Calculated properties

| crystal | symmetry | functional | result |
|---|---|---|---|
| Sn2AsP | R3m | r2SCAN+rVV10 shifted to the HSE06 gap | computed absorption threshold measured from the band-gap energy 0.78 eV; direct-transition absorption onset at α = 10 × 10⁴ cm⁻¹ 2.02 eV; linear absorption coefficient (direct transitions, 589 nm) 14 per μm; η$_{max}$ of an ideal 0.5 μm thick solar cell (direct transitions only) 13.4 % |
| orthorhombic BFe$_2$MgO$_5$ | Pbam | r2SCAN+U | C11 315 GPa; C12 114 GPa; C13 103 GPa; C22 355 GPa; C23 101 GPa; C33 264 GPa |
| Sr2NbMoO6 | C2/m | r2SCAN+U | elastic shear modulus 68.3 GPa; elastic modulus (E) 181 GPa; ν 0.32; D$_{calc}$ 5.82 g/cm3; bulk modulus (K) 169 GPa; universal anisotropy index A^U 0.73 |
| monoclinic Rh$_2$Si$_4$Y$_3$ | C2/m | DFT (r2SCAN) | optical reflectivity R at 450 nm 45 %; optical reflectivity R at 550 nm 45 %; optical reflectivity R at 633 nm 47 %; optical reflectivity R at 650 nm 48 % |
| Sr2CuSbS5 | Cmc21 | DFT (r2SCAN) | elastic shear modulus 22.3 GPa; elastic modulus (E) 57.8 GPa; ν 0.29; D$_{calc}$ 4.16 g/cm3; bulk modulus (K) 44.5 GPa; universal anisotropy index A^U 1.5 |
| W2Cr | I4/mmm | DFT (r2SCAN) | Fermi-level DOS including spin-orbit effects 0.45 per eV per atom; spin-orbit-corrected cohesive energy E$_{coh}$ 6.08 eV/atom |
| Ca2TeBr2 | P-3m1 | r2SCAN+rVV10 | electron effective mass 0.56 m₀ |
| monoclinic CuLa$_2$O$_6$Zr | P2$_1$/m | DFT (r2SCAN) | hole effective mass along the c axis 0.88 m₀; m$_h$* normal to the bc plane 3.8 m₀; hole eff. mass (b direction) 4.3 m₀ |
| monoclinic Br$_5$Ce$_4$Ir | C2/m | r2SCAN+U | site-resolved magnetic moment (Ir) -0.14 Bohr magnetons |
| monoclinic Al$_3$Cu$_2$Sr$_4$ | C2/m | DFT (r2SCAN) | elastic shear modulus 15.9 GPa; elastic modulus (E) 40.3 GPa; ν 0.27; D$_{calc}$ 3.65 g/cm3; bulk modulus (K) 28.3 GPa; universal anisotropy index A^U 1.4 |
| triclinic BaFSbSe$_2$ | P-1 | r2SCAN+rVV10 shifted to the HSE06 gap | computed absorption threshold measured from the band-gap energy 0.28 eV; direct-transition absorption onset at α = 10 × 10⁴ cm⁻¹ 2.44 eV; linear absorption coefficient (direct transitions, 589 nm) 0.00 per μm; η$_{max}$ of an ideal 0.5 μm thick solar cell (direct transitions only) 16.5 % |
| BaCa2Ag4 | Immm | DFT (r2SCAN) | C11 43.5 GPa; C12 29.4 GPa; C13 26.1 GPa; C22 61.5 GPa; C23 35.1 GPa; C33 65.1 GPa |
| K2Fe(SO4)F3 | Pbcn | r2SCAN+U | E_above_hull 0.0 meV/atom; D$_{calc}$ 2.89 g/cm3 |
| monoclinic BiO$_6$PdSr$_2$ | P2$_1$/c | DFT (r2SCAN) | C11 205 GPa; C12 119 GPa; C13 103 GPa; C22 202 GPa; C23 86.4 GPa; C33 241 GPa |
| monoclinic LaRhSi | P2$_1$/c | DFT (r2SCAN) | cell volume per atom 21.3 Å3/atom |
| monoclinic CoKRhSe$_3$ | P2$_1$/m | DFT (r2SCAN) | effective electron mass at 3° to the [101] direction 1.4 m₀; electron effective mass m$_e$* along the b direction 8.8 m₀; effective electron mass at 4° to the [10−1] direction 17 m₀ |
| orthorhombic Ir$_4$RhW | Cmmm | DFT (r2SCAN) | unscreened intraband plasma energy 5.94 eV; lowest unscreened intraband plasma energy over electric-field directions 4.73 eV; position of the lowest plasmon resonance 13.89 eV; Q$_{LSP}$ (−ε′/ε″) at 633 nm 0.18; opaque-surface solar absorptance α$_{sol}$ 29 %; luminous transmittance T$_{lum}$ for a 10 nm thin film 8 % |
| monoclinic C$_3$Cl$_3$N$_3$ | C2/c | r2SCAN+rVV10 | electron effective mass m$_e$* along the b direction 1.7 m₀; m$_e$* at 8° from c 3.0 m₀; CB effective mass m$_e$* at 8° from the a* direction 12 m₀ |
| La5ZnGa4 | P4/mmm | DFT (r2SCAN) | λ at the reflectance dip 630 nm; dip reflectance 58 % |
| Pd9Al2Te | P4/mmm | DFT (r2SCAN) | interband contribution to ε$_2$ at 0.5 eV 64; interband contribution to ε$_2$ at 0.75 eV 50; interband contribution to ε$_2$ at 1 eV 46; interband contribution to ε$_2$ at 1.25 eV 37; interband contribution to ε$_2$ at 1.5 eV 37; interband contribution to ε$_2$ at 2 eV 29 |
| hexagonal C$_2$GaHf$_4$Sb | P-6m2 | DFT (r2SCAN) | hafnium 5d occupation number per atom 3.0; gallium 4s occupation number per atom 1.2; centre of gravity of the occupied Ga 4s states with respect to the Fermi energy -5.99 eV; gallium 4p occupation number per atom 2.2; centre of gravity of the occupied Ga 4p states with respect to the Fermi energy -2.20 eV; carbon 2p occupation number per atom 3.3 |
| CsCl-type SbY | Pm-3m | r2SCAN+rVV10 | d$_{NN}$(Y–Sb) 3.28 Å |
| tetragonal CrGeO$_6$Pd | P4$_2$nm | DFT (r2SCAN) | largest spin magnetic moment in an atom-centered sphere 1.68 Bohr magnetons; total energy of the lowest non-AM ordering minus that of the lowest AM ordering -8.6 meV per magnetic atom |
| monoclinic FeP$_4$Ru | P2/m | DFT (r2SCAN) | cell volume per atom 13.6 Å3/atom |
| tetragonal ordered Hf$_{0.5}$Zr$_{0.5}$O$_2$ | P-4m2 | DFT (r2SCAN) | in-plane (ab) electron effective mass 0.75 m₀; effective electron mass in the c direction 2.8 m₀ |
| hexagonal B$_2$In$_3$Rh$_6$Sn$_2$ | P-62m | DFT (r2SCAN) | rhodium 4d occupation number per atom 8.3; centre of gravity of the occupied Rh 4d states with respect to the Fermi energy -2.60 eV; indium 5s occupation number per atom 1.1; centre of gravity of the occupied In 5s states with respect to the Fermi energy -5.74 eV; indium 5p occupation number per atom 1.9; centre of gravity of the occupied In 5p states with respect to the Fermi energy -3.69 eV |
| tetragonal Al$_5$HfRu | P4/mmm | DFT (r2SCAN) | (ρλ)_max (worst transport axis) 15.6 ×10⁻¹⁶ Ω m² |
| C16H28Cl2N4NiO8 | P-1 | r2SCAN+rVV10 | mean net atomic charge of N from Bader analysis -1.25 e; mean net atomic charge of H from Bader analysis 0.07 e; mean net atomic charge of Ni from Bader analysis 1.01 e; mean net atomic charge of C from Bader analysis 0.25 e; mean net atomic charge of O from Bader analysis -1.06 e; mean net atomic charge of Cl from Bader analysis 3.30 e |
| monoclinic Fe$_2$Ge$_4$LaY | Pm | DFT (r2SCAN) | lanthanum electric field gradient (V$_{zz}$) 1.87 ×10²¹ V/m²; (V$_{xx}$ − V$_{yy}$)/V$_{zz}$ at the La site 0.72; magnitude of the La quadrupole coupling constant 9.31 MHz; highest La NQR frequency 1.89 MHz; yttrium electric field gradient (V$_{zz}$) 1.52 ×10²¹ V/m²; (V$_{xx}$ − V$_{yy}$)/V$_{zz}$ at the Y site 0.69 |
| tetragonal Al$_2$AuCo | P4/mmm | DFT (r2SCAN) | cobalt electric field gradient (V$_{zz}$) 1.21 ×10²¹ V/m²; (V$_{xx}$ − V$_{yy}$)/V$_{zz}$ at the Co site 0.04; magnitude of the Co quadrupole coupling constant 12.3 MHz; highest Co NQR frequency 2.63 MHz; aluminum electric field gradient (V$_{zz}$) 0.18 ×10²¹ V/m²; (V$_{xx}$ − V$_{yy}$)/V$_{zz}$ at the Al site 0.09 |
| Sc2Pd2Zn | Immm | DFT (r2SCAN) | spectral width of the indefinite-permittivity range 0.00 eV; average imaginary part of the interband relative permittivity (800–2500 nm) 35 |
| hexagonal CrPSc | P-62m | DFT (r2SCAN) | (ρλ)_max (worst transport axis) 86.7 ×10⁻¹⁶ Ω m² |